{"formula": "Zn in the fcc-Cu Σ9(111)/(-1-15)[1-10] asymmetric tilt GB", "case": "Γ = 1/1.00 atoms/nm²", "xc": "RPBE", "remark": "only its sign in r2SCAN was checked against measurements", "Rice-Wang change in the work of separation per solute atom (negative if embrittling) (solute at its most stable site on either fracture surface) [eV]": -0.14}